| Compound | Space group | Theory | Result |
|---|---|---|---|
| clinopyroxene MnGeO3 | - | HSE06 | phonon mean free path at 50% cumulative lattice thermal conductivity at room temperature (BTE, HSE06) 31.4 nm; relative contribution of four-phonon processes to the scattering of heat-carrying modes at room temperature, from the Boltzmann transport equation with HSE06 9.4 % |
| schafarzikite-type NiSb2O4 | - | HSE06 | phonon mean free path at 50% cumulative lattice thermal conductivity at room temperature (BTE, HSE06) 17.8 nm; relative contribution of four-phonon processes to the scattering of heat-carrying modes at room temperature, from the Boltzmann transport equation with HSE06 19.8 %; HSE06 isotope effect P = κ_pure/κ_nat − 1 on the lattice thermal conductivity at room temperature 0.9 % |
| Eu3Si6O9N4 | P3 | HSE06 | phonon mean free path at 50% cumulative lattice thermal conductivity at room temperature (BTE, HSE06) 18.2 nm; relative contribution of four-phonon processes to the scattering of heat-carrying modes at room temperature, from the Boltzmann transport equation with HSE06 8.4 % |
| CuSc5Se4 | I4/m | HSE06 | phonon mean free path at 50% cumulative lattice thermal conductivity at room temperature (BTE, HSE06) 22.2 nm; relative contribution of four-phonon processes to the scattering of heat-carrying modes at room temperature, from the Boltzmann transport equation with HSE06 9.4 % |
| Ge1 Sc4 Te4 | C2/m | HSE06 | phonon mean free path at 50% cumulative lattice thermal conductivity at room temperature (BTE, HSE06) 56.6 nm; relative contribution of four-phonon processes to the scattering of heat-carrying modes at room temperature, from the Boltzmann transport equation with HSE06 4.8 %; HSE06 isotope effect P = κ_pure/κ_nat − 1 on the lattice thermal conductivity at room temperature 1.96 % |
| 8H-BaMnO3 | P63/mmc | HSE06 | phonon mean free path at 50% cumulative lattice thermal conductivity at room temperature (BTE, HSE06) 15.7 nm; relative contribution of four-phonon processes to the scattering of heat-carrying modes at room temperature, from the Boltzmann transport equation with HSE06 9.1 % |
| Bi1 I1 Ni1 O6 | P-31c | HSE06 | phonon mean free path at 50% cumulative lattice thermal conductivity at room temperature (BTE, HSE06) 18.0 nm; relative contribution of four-phonon processes to the scattering of heat-carrying modes at room temperature, from the Boltzmann transport equation with HSE06 9.2 % |
| Cd1 Cu1 F4 | I4/mcm | HSE06 | phonon mean free path at 50% cumulative lattice thermal conductivity at room temperature (BTE, HSE06) 11.4 nm; relative contribution of four-phonon processes to the scattering of heat-carrying modes at room temperature, from the Boltzmann transport equation with HSE06 12.8 % |